Computed values

PBEsol on HSE06 geometries predicts that the Zn–Zn complex (ZnAl–ZnAl) in α-aluminum oxide (charge +1, spin 3/2, about C1 symmetry, nucleus: Zn with 6 O at 1.92 to 2.14 Å, part of the defect, 2.05 Å from the atom with the most spin) (remark: the ground state is unsure; the isotropic part lacks core polarization) has a ⁶⁷Zn isotropic hyperfine interaction A_iso of -15.7 MHz and an axial component (A∥ − A_iso)/2 of the ⁶⁷Zn hyperfine tensor of 1.96 MHz. PBEsol predicts that polar orthorhombic (Pca21) ZrO2 with La on 9.38% of the cation sites and V on 9.38% of the cation sites (stress-free, one quasi-random Zr26La3V3O64 cell, single domain, axis 1 the long one and 3 along the polarization as counted from fluorite) (remark: not checked against measurements; the polar phase is strongly distorted) has an e33 of -1.57 C/m², an e31 of -3.53 C/m², an e32 of -2.72 C/m², an e15 of -0.41 C/m² and an e24 of 1.03 C/m². TASK on r²SCAN geometries gives InP:Ti (F-43m, N_Ti = 6.1×10²⁰ cm⁻³, 3.12% of In sites) (periodic array of neutral dopants, at the undoped r2SCAN+rVV10 lattice, site symmetry -42m, no spin-orbit coupling) (remark: not checked against measurements; another form is close in energy, and other methods may prefer it) a theoretical mean energy of the second-lowest majority-spin in-gap impurity band relative to the VBM of 1.52 eV, a theoretical lower band edge of the next-to-lowest majority-spin impurity band in the gap, above EV of 1.48 eV, a theoretical maximum energy of the second-lowest majority-spin in-gap impurity band above the VBM of 1.55 eV, a filling of the second-lowest majority-spin dopant-induced band in the gap of 0.0 %, a second-lowest majority-spin in-gap impurity-band weight on Ti of 79 % and a share of the second-lowest majority-spin intragap impurity band carried by the host atoms adjacent to the Ti dopant of 3 %. r²SCAN ΔSCF on r²SCAN+rVV10 geometries predicts that a surface Ti atom (bonded to 5 O, and to O of the adsorbate; 0.9 Å below the adsorbate-free surface's top heavy atom; one of 2 alike) beside intact adsorbed acetylacetone (enol) on bare anatase TiO2(101) (coverage 0.86 per nm²) (remark: less sure for a transition metal in a compound) has a Ti 2p3/2 BE shift from the substrate line (initial-state part only) of -0.36 eV. B3LYP-D4/C-PCM gives the third intermediate in the aqueous cleavage of the Si-H bond of SiH2(NH2)-H (a cluster model of hydrogen-rich nitride or polysilazane) by OH⁻ (3 further explicit waters, etchant at 1 mol/L, associative path; at this point: adduct) a Si–H distance to the leaving group of 1.552 Å. RPBE on rescaled rev-vdW-DF2 geometries gives Sn in place of one Mo atom 2.4 Å below the Si-terminated hexagonal MoSi2(10-11) surface (remark: the same calculation in rev-vdW-DF2 missed its lab check on pure metals; metastable, as a structure with a displaced host atom lies over 1 eV lower) a substitution energy E_sub (Sn from solid α-Sn, Mo to solid Mo) of 4.61 eV and an impurity segregation energy, E(this site) − E(same site type 4.6 Å deep) of -0.64 eV. optB88-vdW//rev-vdW-DF2 predicts that dmap adsorbed on Al/Ni-terminated NiAl(110) precovered with 2.4 dmap per nm² (1.64 nm² cell, dmap: 1-dimethylamino-2-propoxide) (remark: the same calculation in rev-vdW-DF2 missed its lab check on clean surfaces; the layer rearranges into a higher form than its reference, and a lower one may exist; the layer has a lower arrangement that the search missed) has a formation energy w.r.t. CH4(g) + H2O(g) + NH3(g) + H2(g) of 3.74 eV. r²SCAN+rVV10 predicts that the reaction O-H* + (O)2Zr(C5H5)(NMe2)* → (O)3Zr(C5H5)* + HNMe2 (later ligand exchange; following O-H* + ZrCp(NMe2)3 → O-Zr(C5H5)(NMe2)2* + HNMe2 and then O-H* + O-Zr(C5H5)(NMe2)2* → (O)2Zr(C5H5)(NMe2)* + HNMe2; the grafted Zr is bonded to three O of the surface) on hydroxylated m-HfO2(001) slab carrying 7.6 bridging OH groups per square nanometre (1.06 nm² cell) (remark: this method missed its lab check on barriers; a higher saddle may lie on the way) has a reaction barrier of 0.90 eV and a ΔE‡_rev (adsorbed products → TS) of 0.30 eV. binary-encounter-Bethe (BEB) theory on Hartree-Fock orbitals with an ωB97M-V threshold predicts that gaseous Mn(CO)2 (name: dicarbonylmanganese) (remark: not checked against measurements) has a total electron-impact ionization cross section at 8 eV of 0.324 Å², a total electron-impact ionization cross section at 10 eV of 0.783 Å², a total electron-impact ionization cross section at 12 eV of 1.17 Å² and a total electron-impact ionization cross section at 15 eV of 1.69 Å². rev-vdW-DF2 gives the reaction NiCp(NO)* → Ni(NO)* + (Cp)* on Si-terminated NiSi2(111) precovered with 15.6 Ni per nm² (1.15 nm² cell) (remark: the surface itself rearranges) a Ni-C separation at the saddle point for the dissociating bond of 2.92 Å, a magnitude of the imaginary vibrational wavenumber at the saddle point, slab kept rigid of 71 cm^-1, a q_ads(TS), net Bader charge of -0.65 e and a zero-point vibrational energy correction to the forward reaction barrier of 0.02 eV. rev-vdW-DF2 gives a bilayer of H-MoSTe (S-Mo-Te from the bottom) in AbA BaB stacking (sites lettered from the bottom, anions in capitals) (remark: not checked against measurements; rough, as the gap is nearly or fully closed) a valence band edge referenced to the upper vacuum level of -3.543 eV and an E_CBM − E_vac (top side) of -3.531 eV. r2SCAN gives a Ga atom (bonded to 4 O; 3.52 Å from the defect) at an O vacancy (charge +2; the missing O was bonded to 1 In and 2 Ga; nearest metals In at 2.0 Å, Ga at 2.3 Å, Ga at 2.5 Å, Ga at 3.5 Å and Ga at 3.7 Å) in amorphous mixed oxide of indium, gallium and zinc in the atomic proportions 2:3:1 (remark: not checked against measurements; a learned potential made the glass; includes a lasting rearrangement of the glass; without the cell's charged background, about 0.2 eV higher per unit of positive charge; with the core hole its sign may differ) an initial-state Ga 1s core-level binding energy shift relative to the Ga average in the defect-free film of -0.22 eV and a Ga 1s binding energy shift in the initial-state approximation, relative to the same atom without the defect of -0.33 eV. r²SCAN+rVV10 gives an m-ZrO2 (001) slab in vacuum (P21/c, 6 cation layers) (2×1 cell, bare, doped with 1 N for O and 1 F for O per 54 Å² cell, dopants in the middle layers) (remark: not checked against measurements) a min. F–N dist. of 2.57 Å and an average change in bond vectors far from the dopants of 0.02 Å. HSE06 predicts that an As dangling bond (backed by three Ga) near the interface of HfO2 on GaAs(110) (1.2 Å into the GaAs from interface 2, the lower (110) face of GaAs against HfO2, total charge 0, reaction: As• + H2O → As-OH + H) (remark: one path at one site in one model; the released atom ends up bonded, not free; an end point may not be fully relaxed; the path dips below its start; not checked against measurements) has a ΔEIS vs. DB⁰ + H2O(g) of -0.35 eV. LAK on r²SCAN geometries gives a Zn atom (bonded to 5 O; 3.80 Å from the defect) at an O vacancy holding one H (charge -1; as H on metal; the missing O was bonded to 1 In, 1 Ga and 1 Zn; nearest metals Zn at 1.7 Å, Ga at 1.7 Å, In at 2.3 Å, In at 2.8 Å and Zn at 3.2 Å) in amorphous mixed oxide of indium, gallium and zinc in the atomic proportions 2:1:3 (remark: such values missed their lab check; a learned potential made the glass; it may ionize in a larger cell; metals trap two of the electrons, and in HSE06 such forms are almost never as stable as charge +1; the sign means little, as η is near 1) a ⁶⁷Zn quadrupolar coupling constant C_Q of -6.3 MHz. r2SCAN gives the Al–H complex (Al_{C}–H_{i}) in cubic diamond (carbon) (net spin 1 μB at charge -1 and 0 μB at charge -2) (remark: the pair isn't bound at some charges; such values missed their lab check) a luminescence band width at 0 K for capture of a hole by the defect with charge -2 of 0.26 eV. r²SCAN ΔSCF on r²SCAN+rVV10 geometries gives an I atom (bonded to Ga of the surface) of reacted SiH2I2 (split into SiH2 (on O) and 2 × I (on Ga)) on bare β-Ga2O3 (010) surface (coverage 0.73 per nm²) (remark: not checked against measurements; the surface is metastable, as it has a lower form; other products may be lower) an I 3d5/2 core-electron binding energy shift (ΔCEBE) relative to I bound to Si in an isolated SiH2I2 molecule of -1.57 eV, an I 3d5/2 CLS in the initial-state approximation, relative to I bonded to Si in isolated SiH2I2 molecules of -0.33 eV and a final-state term of ΔBE(I 3d5/2) vs. gas-phase SiH2I2 (reference I bonded to Si) of -1.24 eV. r2SCAN predicts that an O atom (bonded to 3 In; 3.31 Å from the defect) at an O vacancy (charge 0; the missing O was bonded to 1 In and 2 Ga; nearest metals Ga at 1.5 Å, In at 2.1 Å, Ga at 2.1 Å, In at 3.0 Å and In at 3.5 Å) in amorphous InGaO_x (In/Ga = 2/1) (remark: not checked against measurements; a learned potential made the glass; with the core hole its sign may differ) has an initial-state O 1s core-level binding energy shift relative to the O average in the defect-free film of 0.15 eV and an O 1s binding energy shift in the initial-state approximation, relative to the same atom without the defect of 0.06 eV. r2SCAN predicts that one impact of a neutral 25 eV Xe atom on Si0.5Ge0.5(100)-2×1 passivated with one chlorine atom per dimer atom (incident along the normal, on a line that passes 0.53 Å from Cl 2.0 Å above the top and 1.22 Å from Ge at the top, slab at 0 K, at the moment of the greatest force on the projectile) (remark: not checked against measurements; one trajectory, not a mean) has a potential energy referenced to the undisturbed surface and a distant projectile of 9.03 eV. RPBE + transition-state theory with a kT/h prefactor predicts that an N(Ga)2(Al) dangling-bond defect near the interfaces of Si3N4 with the polar faces of Al0.25Ga0.75N (0.9 Å into the Al0.25Ga0.75N from interface 2, the N face, (000-1), of Al0.25Ga0.75N against Si3N4, total charge 0, reaction: N-H + H′2 → N-H′ + HH′) (remark: one path at one site in one model; not checked against measurements) has a log10 of the ZPE-corrected forward rate constant in s⁻¹ at 125 °C of -12.0, a log10 of the ZPE-corrected forward rate constant in s⁻¹ at 400 °C of -1.6, a log10 of the reverse-reaction rate per second with zero-point vibrational energy correction, 125 °C of -12.0 and a log10 of the reverse-reaction rate per second with zero-point vibrational energy correction, 400 °C of -1.6. ωB97M-V/SMD//B3LYP-D4 predicts that the first intermediate in the aqueous cleavage of the Ta-N bond of TaO(OH)2-NHTaO(OH)2 (a cluster model of the oxidised surface of a nitride of Ta) by HF2⁻ (3 further explicit waters, etchant at 1 mol/L, a path on which the metal first binds the new group; at this point: with the bond whole and a new group other than water on the metal) has a Wiberg bond index of the Ta–N bond to the leaving group of 0.44, a net atomic charge of the tantalum centre from intrinsic atomic orbitals of 2.00 e, an IAO charge on the leaving N of -0.96 e and a Ta-F Wiberg bond order (new bond) of 0.54. DD-PBE0 on HSE06 geometries predicts that the Al–vacancy complex (AlMg–VMg) in MgO (magnesium oxide) (charge 0, spin 1/2, about Cs symmetry, nucleus: Mg with 6 O at 2.03 to 2.15 Å, 2.15 Å from the atom with the most spin, mean of 2 alike) (remark: HSE06, which gave the structure, may spread the hole too far; its structure isn't quite that of the measured centre) has a ²⁵Mg quadrupolar coupling constant CQ of 4.38 MHz and a Voronoi spin population of the atom of -0.005 electrons. harmonic transition-state theory on optB88-vdW//rev-vdW-DF2 predicts that the CH3CH(CH3)OH* → CH3CH(CH2)OH* + H* step on the (111) facet of Rh precovered with 1.3 hfac per nm² (1.57 nm² cell, hfac: hexafluoroacetylacetonate) (remark: the same calculation in rev-vdW-DF2 missed its lab check on clean surfaces' barriers; may be too fast, as any rise to the separated fragments isn't counted) has a log10 of the forward rate constant in s⁻¹ at 200 °C of 6.8, a log10 of the forward rate constant in s⁻¹ at 300 °C of 7.9 and a log10 of the forward rate constant in s⁻¹ at 400 °C of 8.6. optB88-vdW//rev-vdW-DF2 gives the reaction SiH2Cl2* → SiHCl2* + H* on Ru/Si-terminated CsCl-type RuSi(110) precovered with 7.2 Cl per nm² (0.97 nm² cell) (remark: the same calculation in rev-vdW-DF2 missed its lab check on clean surfaces' barriers; the layer rearranges into a higher form than its reference, and a lower one may exist; an adsorbed state may be short-lived; the surface itself rearranges) a reverse barrier height, Eb,rev, from products at infinite separation on the surface of 0.20 eV.